First-principles data

Formula  Space group  Case  lab value  Method  Remark  Result
columbite-type MgNb2O6  -  -  static permittivity 21.4 (ceramic, at microwave frequencies)  PBEsol  -  static dielectric constant 22.2
KTlPbI4  Cm  -  -  HSE06  -  density 5.042 g/cm³; mean distance to the nearest neighbour 3.324 Å; lattice constant a 15.92 Å; lattice constant b 4.651 Å; lattice constant c 10.02 Å; β of the conventional cell 121.7 °
Hf2Mo  Cmcm  +2% uniaxial strain along [010]  -  HSE12  -  volume 20.2 Å³ per atom
GaPbIO6  P312  -0.5% biaxial strain parallel to (0001)  -  PBEsol  -  calculated band gap 1.65 eV
Ba4CaBi2O2  P4/mmm  -  -  HSE06  -  calculated band gap 0.59 eV
BiIn2SbTe6  Pm  +1.5% biaxial strain in the (001) plane  -  rVV10  -  volume 34.3 Å³ per atom
Mg3V2O8  Cmce  -0.5% biaxial strain in the (001) plane  -  PBEsol  -  lowest optical phonon at the zone centre (negative if imaginary) 135.7 cm⁻¹; mean electronic relative permittivity 3.807; long-wavelength refractive index (mean over directions) 1.951
Zr3PbO8  P-43m  -  -  mBJ  -  calculated smallest direct gap 3.492 eV
BaLaAgS3  Cmcm  -  -  HSE06  -  calculated band gap 2.70 eV
YGaAl2N4  Pmm2  -  -  HSE06  -  transverse speed of sound in a polycrystal 3.889 km/s; elastic Debye temperature 562.4 K
RuIr3  Pm-3m  -  -  PBEsol  -  density 20.31 g/cm³; mean distance to the nearest neighbour 2.696 Å; lattice constant a 3.812 Å; mean distance from the Ru site to its 12 nearest neighbours 2.696 Å
VAu4  I4/mmm  -3% biaxial strain in the (001) plane  -  LDA  -  density of states within about 0.2 eV of the Fermi level 0.554 states/eV per atom; mean in-plane stress, positive in tension -5.194 GPa
C15 TaCo2  Fd-3m  -  -  HSE06  doubtful  lowest optical phonon at the zone centre (negative if imaginary) -120.9 cm⁻¹
K2TaRuO6  Fm-3m  -  -  r²SCAN  -  net magnetic moment 0.29 μB per atom
CaMg2Zn3  P4/mmm  -  -  PBEsol  -  bulk modulus 48 GPa
In3AlPAs3  Pmm2  at 2 GPa  -  HSE06  -  lowest optical phonon at the zone centre (negative if imaginary) 48.76 cm⁻¹
TaNbAsSb  Imm2  -  -  PBEsol  -  density of states within about 0.4 eV of the Fermi level 0.316 states/eV per atom; highest zone-centre vibration of the computed cell 269.6 cm⁻¹
Ag2PbSiTe4  I-42m  -  -  MACE-MPA-0 (machine-learned potential)  -  elastic constant C44 8.50 GPa; Poisson's ratio (Hill average) 0.394; longitudinal speed of sound in a polycrystal 2.615 km/s; transverse speed of sound in a polycrystal 1.095 km/s; elastic Debye temperature 113.0 K
LaCuSi2  R-3m  -  -  LDA  -  density of states within about 0.2 eV of the Fermi level 0.309 states/eV per atom; mean Fermi velocity 4.891 10⁵ m/s
Nb8Au  I4/mmm  -  -  PET-OMat-S (machine-learned potential)  -  formation energy -0.05 eV per atom
Sc6CoNi3Zn2  I4mm  +1.6% biaxial strain parallel to (001)  -  r²SCAN  -  density of states within about 0.4 eV of the Fermi level 0.645 states/eV per atom; energy relative to the unstrained cell 4.950 meV/atom; mean in-plane stress, positive in tension 2.970 GPa
VNO5  P4/nmm  -  -  vdW-DF2  -  hole mass (harmonic mean over directions) 2.150 m_e
MgPbS2  P63mc  -  -  LDA  -  mean electron effective mass 0.39 electron masses
FeSi  P63/mmc  -  FeSi (phase not stated): saturation moment per atom 0.1 μB (5 K, disordered alloy, per Fe atom, magnetisation measurements)  r²SCAN  -  net magnetic moment 1.02 μB per atom
CaMgGe  P4/nmm  -  -  PBEsol  -  highest zone-centre vibration of the computed cell 303.8 cm⁻¹
H3S2  P1  at 1.5 GPa  -  r2SCAN+D3(BJ)  -  lowest optical phonon at the zone centre (negative if imaginary) 67.71 cm⁻¹
CaIn3  Pm-3m  -  -  HSE06  doubtful: it includes the strain energy of another functional's geometry  formation energy -0.33 eV per atom
CoCrN2  P63mc  -  -  PBEsol  -  lowest optical phonon at the zone centre (negative if imaginary) 89.80 cm⁻¹
IrPt3Rh4  R-3m  -  -  r2SCAN+SOC  -  formation energy 0.01 eV per atom
PtAlSi  F-43m  -  -  TPSS  -  volume 16.4 Å³ per atom
PtNi2Ge4  R-3m  -  -  HSE06  -  bulk modulus 143 GPa
zinc-blende InSb  F-43m  +2.4% uniaxial strain along [001]  unstrained InSb (F-43m): band gap 0.17 eV (298 K, direct)  PBE0  -  calculated band gap 0.79 eV